| formula | case | functional | remark | total binding energy with respect to 3 isolated H atoms (positive = stable), with the charge state held at -1 [eV] |
|---|---|---|---|---|
| silicon vacancy with 3 added hydrogen atoms near the interface of HfO$_{2}$ on silicon(001) | 3.1 Å into the Si from interface 1, the upper (001) face of Si against HfO2 | r²SCAN | one site in one model; not checked against measurements | 8.86 |